tetragonal Ta2FePdSn2 in I-42d, No. 122 was studied in r2SCAN shifted to the HSE06 gap, where its refractive index at 589 nm (across c) equals 6.81 and its refractive index at 589 nm (along c) equals 7.07.
Within r²SCAN, orthorhombic MgRhIr2 in Imma, No. 74 is found to have a volume of 14.3 Å³/atom.